{"formula": "monoclinic La2SiO5 (100) on cubic CsBr (110)", "xc": "r²SCAN+rVV10", "work of separation [J/m2]": 0.63, "shortest film–substrate distance [Å]": 2.96, "interface dipole [eV]": -0.04}
{"formula": "trigonal HfS2 (0001) on monoclinic Lu2SiO5 (20-1)", "xc": "r²SCAN+rVV10", "work of separation [J/m2]": 0.65, "shortest film–substrate distance [Å]": 2.06, "interface dipole [eV]": 0.70}
{"formula": "CuAu-I-type MnPt (110) on trigonal SiTe2 (10-10)", "xc": "r²SCAN+rVV10", "work of separation [J/m2]": 1.81, "shortest film–substrate distance [Å]": 2.39, "work function difference (MnPt minus SiTe2) [eV]": -0.17}
{"formula": "Pb(111) on N-ended Ta2N(−12−11) (ε-Fe2N structure)", "xc": "r²SCAN+rVV10", "work of separation [J/m2]": 1.52, "interfacial work of adhesion (bounded above by 2γ of the metal) [J/m2]": 0.93, "equilibrium contact angle [degrees]": 0, "equilibrium interfacial distance d_0 [Å]": 1.81}
{"formula": "monoclinic Al2O3 (100) on tetragonal BaMoO4 (001)", "xc": "r²SCAN+rVV10", "work of separation [J/m2]": 0.86, "shortest film–substrate distance [Å]": 2.02, "interface dipole [eV]": 0.78}
{"formula": "Sn (100)/Ni2Si (210) (Co2Si structure)", "xc": "r²SCAN+rVV10", "work of separation [J/m2]": 1.96, "interfacial work of adhesion (bounded above by 2γ of the metal) [J/m2]": 1.19, "equilibrium contact angle [degrees]": 0, "equilibrium interfacial distance d_0 [Å]": 2.14}
{"formula": "P6/mmm SrAg5(11-21) on Ia-3 Lu2O3(100)", "xc": "r²SCAN+rVV10", "remark": "this method failed a lab check: work of separation", "work of separation [J/m2]": 1.63}
{"formula": "I4/mcm W2B(211) on P4/mmm TiAlN2(001) [rock salt (100)]", "xc": "r²SCAN+rVV10", "work of separation [J/m2]": 3.28, "shortest film–substrate distance [Å]": 2.16, "work function difference (W2B minus TiAlN2) [eV]": 3.21}